Calculations on N on O's site near the interface of amorphous SiO2 on amorphous InGaZnO4 (model 2) (1.5 Å into the amorphous InGaZnO4 from interface 1) with TASK (remark: one site in one model; the defect moves or rebonds away from this site; an unsure charge correction; the same calculation in HSE06 missed its lab check) yield a Fermi level above the amorphous InGaZnO4 VBM at which charge states +4 and +1 have equal formation energy of 1.03 eV.